Calculated properties

hexagonal CaAs (space group P-62m) | r²SCAN+rVV10 shifted to the HSE06 gap | direct optical absorption coefficient α at λ = 589 nm: 3.8 per μm
monoclinic KCoMnS3 (space group P2_1/m) | r²SCAN shifted to the HSE06 gap | direct optical absorption coefficient α at λ = 589 nm: 5.2 per μm